| Compound | Case | Method | Remark | Result |
|---|---|---|---|---|
| bare anatase TiO₂(101) | reaction Zr(NMe2)4 → Zr(NMe2)3* + NMe2* (dissociative adsorption), 1.16 nm² cell | r²SCAN+rVV10 | - | zero-point energy correction to the adsorption energy before reaction 0.03 eV; zero-point-energy change from the separated reactants to the product 0.03 eV |
| bare TiN(100) surface | reaction W(CO)6 → W(CO)5* + CO* (dissociative adsorption), 1.16 nm² cell | r²SCAN+rVV10 | its electronic state is in doubt | zero-point energy correction to the adsorption energy before reaction 0.00 eV; zero-point correction to ΔE_rxn, from the separated reactants to the product 0.00 eV |
| (01-12) surface of α-AlF₃ at its pentacoordinate site | ligand transfer F* + SiCl4 → Cl* + SiFCl3, which hands Cl to a top Al atom (originally bonded to 5 F; already with 1 Cl in place of as many F), 1.92 nm² cell | r²SCAN+rVV10 | - | zero-point correction to the adsorption energy before reaction 0.03 eV |
| bare MgO(100) | ligand transfer O* + POCl3 → O-POCl2* + Cl*, which hands Cl to a top Mg atom (originally bonded to 5 O), 1.41 nm² cell | r²SCAN+rVV10 | a surface atom is also pulled from its site | zero-point correction to the adsorption energy before reaction 0.02 eV |
| fluorinated β-phase Ga₂O₃(010) with 11.6 F per square nanometre | ligand transfer F* + CH3COCl → Cl* + CH3COF, which hands Cl to a top Ga atom (originally bonded to 3 F and 2 O), 1.37 nm² cell | r²SCAN+rVV10 | the surface is metastable, as it has a lower form | zero-point correction to the adsorption energy before reaction 0.05 eV |
| (100) surface of LiF | ligand transfer F* + Ga(CH3)3 → CH3* + GaF(CH3)2, which hands CH3 to a top Li atom (originally bonded to 5 F), 1.18 nm² cell | r²SCAN+rVV10 | - | zero-point correction to the adsorption energy before reaction 0.01 eV |
| dimerized Si(100)-(2×1), θ(H) = 1 ML, one H on every dimer atom | reaction Si-H* + Mn(iPr-amd)2 → Si-Mn(iPr-amd)* + HiPr-amd (ligand exchange on a hydrogen-ended surface; iPr-amd = N,N'-diisopropylacetamidinato), 1.18 nm² cell | r²SCAN+rVV10 | - | zero-point energy correction to the adsorption energy before reaction -0.01 eV; zero-point vibrational contribution to the energy of reaction, from isolated reactants to isolated products 0.13 eV |
| bare InP(110) | etch step *InCl + HCl(g) → *InCl-Cl + H (on 1 P), where Cl is shared with In (HCl splitting its H-Cl bond; once the site has reacted with 1 HCl), 1.47 nm² cell | r²SCAN+rVV10 | - | zero-point correction to the adsorption energy before reaction 0.03 eV |
| otherwise hydrogen-terminated Ge(110) surface | reaction GeCl2(g) → GeCl2* (addition to dangling bonds; the Ge atom bridges the two sites) at two bonded surface atoms (bare Ge and bare Ge), 1.36 nm² cell | r²SCAN+rVV10 | one of the step's bonds has already formed | zero-point energy correction to the adsorption energy before reaction 0.02 eV |
| hydroxylated α-Al₂O₃(0001), with 15.3 bridging OH per nm² | reaction O-AlMeCl* + H2O2 → O-AlCl(OMe)* + H2O (oxidant's insertion; following O-H* + AlMe2Cl → O-AlMeCl* + CH4; the grafted Al is bonded to one O and two OH of the surface), 1.37 nm² cell | r²SCAN+rVV10 | - | zero-point energy correction to the adsorption energy before reaction 0.08 eV; vibrational zero-point energy of the separated products relative to the separated reactants 0.05 eV |
| (01-12) surface of InF₃ | ligand transfer F* + TiCl4 → Cl* + TiFCl3, which hands Cl to a top In atom (originally bonded to 6 F; already with 2 Cl in place of as many F), 1.17 nm² cell | r²SCAN+rVV10 | - | zero-point correction to the adsorption energy before reaction 0.04 eV |
| Pt(111), with a quarter layer of O in fcc hollows (2×2) | etch step *Pt + *OH + HCl(g) → *Pt-Cl + H2O(g) (HCl turning OH into H2O; once the site has reacted with 1 HCl), 1.07 nm² cell | r²SCAN+rVV10 | its electronic state is in doubt | zero-point correction to the adsorption energy before reaction 0.05 eV; difference in zero-point vibrational energy between the separated products and the separated reactants 0.05 eV |
| beta-Si₃N₄ (0001) surface, 6.0 NH₂/nm² + 6.0 NH/nm² | reaction N-H* + Cu(acac)2 → N-Cu(acac)* + Hacac (first ligand exchange), 1.50 nm² cell | r²SCAN+rVV10 | - | zero-point energy correction to the adsorption energy before reaction 0.00 eV; zero-point vibrational contribution to the energy of reaction, from isolated reactants to isolated products -0.04 eV |
| bare RuO₂(110) surface | reaction Si2Cl6 → SiCl3* + SiCl3* (dissociative adsorption; SiCl3 = trichlorosilyl), 1.18 nm² cell | r²SCAN+rVV10 | r2SCAN+rVV10's magnetism here may be an artefact | zero-point energy correction to the adsorption energy before reaction 0.04 eV; zero-point correction to ΔE_rxn, from the separated reactants to the product 0.03 eV |
| Si0.5Ge0.5(100)-(2×1), with one Cl on each dimer atom | etch step (*Ge)(*Si)SiCl2 + Cl(g) → (*Ge)SiCl3 + *Si• (Cl• breaking the Si-Si back bond; once the site has reacted with 1 Cl2), 1.22 nm² cell | r²SCAN+rVV10 | includes the strain of a crowded layer; one random arrangement of the alloy; without the halogen atom's spin-orbit coupling | zero-point correction to the adsorption energy before reaction 0.01 eV |
| hydroxylated ZnO(10-10) (wurtzite) with 3.0 terminal OH, 3.0 bridging OH and 3.0 H₂O per square nanometre | reaction O-H* + SiH2(NEt2)2 → O-SiH2(NEt2)* + HNEt2 (first ligand exchange), 1.34 nm² cell | r²SCAN+rVV10 | - | zero-point energy correction to the adsorption energy before reaction 0.02 eV; zero-point vibrational contribution to the energy of reaction, from isolated reactants to isolated products 0.00 eV |
| hydroxylated m-HfO₂(-111) surface with 2.3 nm⁻² terminal OH, 2.3 nm⁻² bridging OH and 2.3 nm⁻² H₂O | reaction O-H* + TiCl4 → O-TiCl3* + HCl (first ligand exchange), 1.31 nm² cell | r²SCAN+rVV10 | includes a rearrangement of the surface; other bonds change too | zero-point energy correction to the adsorption energy before reaction 0.04 eV |
| amorphous SiO2 with 4.1 F per nm² | etch step (*O)SiF3 + CF3(g) → *OCF3 + SiF3(g) (CF3• breaking the last Si-O back bond, from the O side; once the site has reacted with 2 HF), at a site where one Si atom starts bonded to F at 1.56, F at 1.57, F at 1.57, O at 1.60 Å, 1.45 nm² cell | r²SCAN+rVV10 | one patch of a glass that a learned potential made; one site of one small amorphous model; the surface is metastable, as it has a lower form | zero-point correction to the adsorption energy before reaction 0.02 eV; difference in zero-point vibrational energy between the separated products and the separated reactants 0.01 eV |
| (0001) surface of LaF₃ | ligand transfer F* + B(OCH3)3 → OCH3* + BF(OCH3)2, which hands OCH3 to a top La atom (originally bonded to 9 F), 1.33 nm² cell | r²SCAN+rVV10 | - | zero-point correction to the adsorption energy before reaction 0.04 eV |